Calculated properties

[MS1] Zn8N4H3F in C222, no. 21 (remark: doubtful: the cell and its end members may not have kept one structure): ΔH_mix relative to Zn2NF (I41/amd) and Zn2NH (I41/amd) = -11.70 meV atom⁻¹
[r²SCAN] Zn8N4HF3 in C222, no. 21 (remark: doubtful: the cell and its end members may not have kept one structure): ΔH_mix relative to Zn2NF (I41/amd) and Zn2NH (I41/amd) = -5.537 meV atom⁻¹